Within LAK, a neutral P antisite on the In site in InPt$_{4}$P [P4/mmm] (24-atom cell) is found to have a density of states N(E) averaged over approximately E$_{F}$ ± 0.4 eV of 0.325 states/eV per atom. Within LDA, the (100) surface plane of NiLaSiN [P4/nmm] (5.7 Å film) is found to have a workfunction of 3.2 eV.